DFT results

Crystal & Space group & Theory & Formation energy [eV per atom] \\
\hline
Bi1 Mn2 Na1 O6 & R-3 & DFT-r2SCAN & -1.83 \\
Ga2 Yb1 & P6$_{3}$/mmc & DFT-PBE & -0.56 \\